Mg1 S1 Se1 Sn1 in C2/m by HSE06 -> D_calc 4.632 g cm⁻³, mean distance to the closest neighbouring atom 2.631 Å, a-axis lattice constant 13.97 Å, b-axis length 3.925 Å, unit-cell edge length c 6.688 Å, conventional-cell β 96.48 degrees
Mg1 O2 Zn1 in P-6m2, +2% biaxial strain in the (10-10) plane by PBEsol -> mean atomic volume 11.3 Å^3/atom
Se3 Sn4 Te1 in R-3m, +0.75% biaxial strain in the (0001) plane by PBEsol -> theoretical band-gap energy 0.00 eV
Ca1 Ge3 S4 in Pm by LDA -> E_form -0.84 eV per atom